Computed values

Formula, Symmetry, Case, Method, Remark, Result, measured
VFe₂Co, #123, -, PBEsol, doubtful, lattice constant a 2.863 Å; lattice constant c 5.438 Å; density 8.252 g/cm³; mean distance to the nearest neighbour 2.437 Å; shortest distance from Co to its first shell of neighbours 2.441 Å; longest distance from Co to its first shell of neighbours 2.863 Å, -
InGa₃Se₃S, #156, ε_biax = -2.4% in the (0001) plane, PBE+D3(BJ), -, strain normal to the (0001) plane 1.239 %, -
TaW₂Mo₂C₅, #156, shear strain of +3% between the [0001] and [11̄00] directions, r²SCAN, -, mean distance to the nearest neighbour 2.170 Å; shortest distance from Ta to its first shell of neighbours 2.215 Å; longest distance from Ta to its first shell of neighbours 2.317 Å, -
LiAgB₂C₂, #164, -, PET-OMat-S (machine-learned potential), -, formation energy -0.02 eV per atom, -
ordered ReSe₁.₂₅Te₀.₇₅, #156, -, PBE+D3(BJ), -, magnetic moment 0.07 μB per atom, -
CuGaSSe, Cc, -, PBE, -, theoretical band gap 0.57 eV, "CuGaSSe (I-42d): optical gap 1.92 eV (temperature not clearly stated, probably 77 K, absorption)"
MoSe₂, -, "two-dimensional crystal, +1% equibiaxial in-plane strain", PBEsol, -, electron affinity 3.93 eV, -
In₃ScAl₂N₆, #157, -, PBEsol, -, theoretical band gap 1.29 eV, -
1T-SnSSe, -, -, LDA, without LO-TO splitting, highest zone-center phonon 312 cm⁻¹, -
MgZn₂O₃, #44, ε_biax = +1% in the (001) plane, PBE, -, longest distance from Mg to its first shell of neighbours 1.991 Å; strain normal to the (001) plane -1.508 %, -
ordered Nb₀.₇₅Ta₀.₂₅O₂, #21, -, PBEsol, -, density of states within about 0.4 eV of the Fermi level 0.211 states/eV per atom, -
Sc₃GaO₆, #146, pressure: 5 GPa, PBEsol, -, electron effective mass 0.78 electron masses, -
Eu₃O₂S, #164, -, MACE-MPA-0 (machine-learned potential), without LO-TO splitting, highest zone-center phonon 283 cm⁻¹, -
CaCu5-type YCo₅, -, ε_biax = -0.5% in the (0001) plane, vdW-DF-C09, -, theoretical band gap 0.00 eV, -
Ag2VNbO6, Fm-3m, on the lattice of Na2VNbO6, LDA, -, hole mass (harmonic mean over directions) 1.522 m_e, -
fcc NiH, -, -, PBEsol, doubtful, density of states within about 0.2 eV of the Fermi level 0.395 states/eV per atom, -
BaMg₂PAs, #99, -, PET-OMAD-S (machine-learned potential), -, volume 28.5 Å³ per atom, -
Bi₅Sb₃, #160, pressure: 1.5 GPa, r²SCAN, -, change in volume -4.467 %, -
KLaTi₂O₆, #225, -, RPBE, doubtful: it includes the strain energy of another functional's geometry, energy relative to the P4/mmm order with 33% unlike pairs 55.84 meV/atom, -
Ti₇Cu₃Al₄, #99, ε_biax = -3% in the (001) plane, PBE, doubtful, largest spin moment on one atom 0.033 μB, -
Mg₂TiSiO₆, #146, ε_biax = +0.8% in the (101̄0) plane, PET-MAD-S 1.6 (machine-learned potential), -, volume 9.6 Å³ per atom, -
SiZr₃O₈, #25, -, SevenNet-0 (machine-learned potential), -, volume 11.5 Å³ per atom, -
CdSn2SSe2, P3m1, -, LDA, -, formation energy -0.46 eV per atom, -
PtCu, #38, -, r²SCAN, doubtful: it includes the strain energy of another functional's geometry, formation energy 0.02 eV per atom, -